DFT results

We ran LAK on monoclinic TiHfCN (Pm, no. 6) (under uniaxial strain of +1.6% in the [001] direction) and found that its density of states within about 0.4 eV of the Fermi energy is 0.285 states/eV per atom.

When monoclinic ordered Hf₀.₂₅Zr₀.₂₅Ti₀.₅Si (Pm, no. 6) is calculated with PBE, the enthalpy of formation is -0.81 eV/atom.